Calculated properties

Q: What does r2SCAN give for Gd2MnN3 [Immm]?
A: The net moment is 0.0 μB/atom.